Computed values

Within r²SCAN+U, SrCaCr(PO4)2 in P-1 is found to have a volume of 12.7 Å^3/atom. Within AMSET (on r²SCAN's bands), AgCdAlTe3 in Cm is found to have an electron mobility in the photodiode of 486.7 cm2/V·s and a hole mobility in the photodiode of 61.6 cm2/V·s.